Calculations on the (011) facet of monoclinic FeTaO$_{4}$ (iron(III) tantalate) (Cm) with r2SCAN meta-GGA (remark: may be polar) yield a specific surface energy of 0.76 J/m².

Calculations on tetragonal La$_{2}$AlSe$_{5}$ (P4/mmm) with r2SCAN+rVV10 yield a crystal density of 5.82 g cm⁻³, an energy relative to the most stable decomposition products of 205 meV/atom, an E$_{coh}$ of 4.84 eV atom⁻¹ and a density of states at the Fermi level of 0.19 per eV per atom.